Calculated properties

| crystal | theory | remark | result |
|---|---|---|---|
| orthorhombic MoGe2(001) on body-centered cubic W(110) | r2SCAN+rVV10 | - | work of separation (WoS) 4.33 J m-2; shortest interfacial contact distance 2.45 Å; interfacial contact potential -0.743 eV |
| interface between NiGe and GaAs(001) | r2SCAN with HSE06 band edges | this method failed a lab check: a barrier's change between two contacts on one III–V crystal; this method failed a lab check: a barrier's change between two nitrides or other such compounds on Si or Ge | electron injection barrier 0.670 eV; hole injection barrier 0.555 eV |